{"formula": "amorphous indium-gallium oxide (1:1 In:Ga)", "case": "In atom (bonded to 4 O; to 5 O without the defect; 2.44 Å from the defect) at an O vacancy (charge 0; the missing O was bonded to 3 In and 1 Ga; nearest metals In at 1.6 Å, In at 2.0 Å, Ga at 2.4 Å, In at 2.4 Å and In at 3.7 Å)", "xc": "LAK on r2SCAN geometries", "remark": "such values missed their lab check, which had only other elements; a learned potential made the glass", "QCC C_Q for In-115 [MHz]": 180}
{"formula": "a-In–Ga–Zn–O with cation ratio In:Ga:Zn = 1:1:4", "case": "H atom (neighbours In at 1.78 Å (which has 4 O), In at 2.10 Å (4 O), Zn at 2.19 Å (4 O); nearest O at 2.28 and 2.66 Å) at an O vacancy holding two H (charge 0; as two H on metals; the missing O was bonded to 1 In, 1 Ga and 2 Zn; nearest metals Ga at 1.8 Å, Zn at 2.1 Å, In at 2.4 Å, Zn at 2.6 Å and Ga at 3.3 Å)", "xc": "LAK on r2SCAN geometries", "remark": "such values missed their lab check, which had only other elements; a learned potential made the glass", "nuclear quadrupole coupling constant C_Q of ²H [MHz]": 0.049, "electric field gradient asymmetry parameter": 0.57}
{"formula": "amorphous indium-zinc oxide (5:1 In:Zn)", "case": "In atom (bonded to 5 O and 1 H; to 5 O without the defect; 1.80 Å from the defect) at an O vacancy holding one H (charge +1; as H on metal; the missing O was bonded to 3 In and 1 Zn; nearest metals In at 1.8 Å, In at 2.0 Å, Zn at 2.2 Å, In at 2.4 Å and In at 3.4 Å)", "xc": "LAK on r2SCAN geometries", "remark": "such values missed their lab check, which had only other elements; a learned potential made the glass; includes a lasting rearrangement of the glass", "QCC C_Q for In-115 [MHz]": -163}
{"formula": "NH2/NH-terminated a-Si3N4 (4.3 NH2 nm⁻², 4.3 NH nm⁻²)", "case": "etch step (*N)Si(OH)3 + H2O(g) → *NH + Si(OH)4(g) (H2O breaking the last Si-N back bond, with a neighbouring group of the surface as the proton's relay; once the site has reacted with 2 H2O), at the Si atom initially coordinated to three O at 1.62, 1.64 and 1.64 Å and one N at 1.75 Å, breaking the 1.75 Å bond, 1.16 nm² supercell", "xc": "RPBE//r2SCAN+rVV10", "remark": "r2SCAN+rVV10 missed its lab check on barriers; its edge-sharing tetrahedra may be unusually reactive; one patch of a glass that a learned potential made; one site of one small amorphous model; the surface is metastable, as it has a lower form", "forward barrier from the adsorbed state [eV]": 1.23, "relative TS energy (separated reactants = 0) [eV]": 1.02, "transition-state energy relative to the adsorbed products [eV]": 1.69, "overall energy barrier (largest increase from any state to a subsequent one, including desorption) [eV]": 1.23}
{"formula": "N2O on Ir(111) with 2.5 Me-amd nm⁻² preadsorbed", "case": "1.61 nm² cell, Me-amd: N,N'-dimethylacetamidinate", "xc": "optB88-vdW//rev-vdW-DF2", "remark": "the same calculation in rev-vdW-DF2 missed its lab check on clean surfaces", "adsorption energy ΔE_ads (exothermic negative) [eV]": -1.14}
{"formula": "rutile TiO2", "sg": "P42/mnm", "case": "vanadium (V, which isn't a vacancy) on Ti's site, net spin 1 μB at charge 0 and 2 μB at charge -1", "xc": "HISS", "remark": "depends on the cell's size; such values missed their lab check", "relaxation energy in charge state 0, from the equilibrium geometry of charge state -1 [eV]": 1.13, "SHR in charge state 0, from the geometry of charge state -1": 24, "effective phonon energy ħΩ in charge state 0, along the 0/-1 configuration coordinate [meV]": 42, "relaxation energy in charge state -1, from the equilibrium geometry of charge state 0 [eV]": 1.39, "SHR in charge state -1, from the geometry of charge state 0": 34, "effective phonon energy ħΩ in charge state -1, along the 0/-1 configuration coordinate [meV]": 37}
{"formula": "interstitial F in the subsurface of Si-terminated tetragonal WSi2(112)", "case": "F coverage 9.7 atoms/nm² (8 per cell), most weakly bound atom at its most stable subsurface site within 2.15 Å of the surface, the rest staying adsorbed", "xc": "rev-vdW-DF2", "remark": "a host atom moved far off its site; metastable, as a structure with a displaced host atom lies lower", "smallest of the three fluorine vibration frequencies in the rigid-lattice approximation [cm-1]": 239, "F vib. freq. (fixed host, 2nd highest of 3 modes) [cm-1]": 261, "highest of three vibrational eigenfrequencies with only the F atom free to move [cm-1]": 482}
{"formula": "gas-phase proton-transfer reaction VOCl3 + H2O2 → VO(OOH)Cl2 + HCl", "xc": "PBE0-D3(BJ)//ωB97X-D3(BJ)", "remark": "the same calculation in ωB97M-V missed its lab check on activation energies", "enthalpic barrier at 298 K from infinitely separated reactants along the singlet reaction path [kJ mol⁻¹]": 41.5}
{"formula": "cubic CoSi2", "sg": "#225", "case": "cadmium at the cobalt position", "xc": "RPBE on r2SCAN geometries", "remark": "not checked against measurements", "heat of solution of cadmium (references: bulk Cd and bulk Co) [eV]": 3.85}
{"formula": "α-cristobalite SiO2(101) with 4.9 single silanols per nm²", "case": "band of the antisymmetric Mo-Cl stretch of Cl bonded to Mo (the lower in wavenumber of 2 such; one mode per cell) at the reacting site before the step O-MoCl4* + AlMe3 → O-MoMeCl3* + AlMe2Cl (earlier: MoCl5 binds at O-H and loses Cl as HCl), 1.6 nm² cell", "xc": "rev-vdW-DF2", "remark": "not checked against measurements; less sure, as it couples to atoms that were held", "infrared intensity per cell for polarization perpendicular to the surface [km/mol]": 5.8}
{"formula": "monoclinic ZrO2", "case": "gallium at the zirconium position, spin-polarized, total moment 3 μB at charge state +2 and 2 μB at charge state +1", "xc": "DD-r2SCAN + one-dimensional multiphonon theory with HSE06 coupling", "remark": "the same atoms are lower as another defect; the host also self-traps holes; from an extrapolated curve; such values missed their lab check badly, and real capture can be far faster", "direct multiphonon hole capture cross-section at 300 K, charge state +1 [cm²]": 3.2e-18}
{"formula": "In_Hf defect near the interface between amorphous HfO2 and the amorphous In3GaZn2O8 beneath it", "case": "a-HfO2 side, 5.6 Å from interface 2, site with 6 O nearest neighbors", "xc": "r²SCAN", "remark": "one site in one model; shallow levels aren't counted", "stable defect charge at EF − EV = 0, with EV that of a-In3GaZn2O8 [e]": 1, "thermodynamically stable charge state for EF at the a-In3GaZn2O8 CBM [e]": -1}